Simulation summary

Q: What does HSE06 give for the (100) face of InAl2As3 (space group Pmn21, orthorhombic) (6.2-Å-thick slab)?
A: The calculated min. direct gap is 1.351 eV.

Task: estimate the vdW-DF3-opt2 result for Ba2PI (space group R-3m, rhombohedral).
Answer: calculated min. direct gap 1.249 eV